DFT results

## α-cristobalite SiO2(101) with 4.9 single silanols per nm², band of the antisymmetric C-H stretch of CH3 bonded to Si (6 modes per cell) at the reacting site before the step O-SiMe3* + SiH2Cl2 → O-SiH2Cl* + SiMe3Cl (earlier: SiMe3(NMe2) binds at O-H and loses NMe2 as HNMe2), 1.6 nm² cell
r²SCAN+rVV10 results
remark: not checked against measurements
IIR per cell (E ⊥ surface): 17 km/mol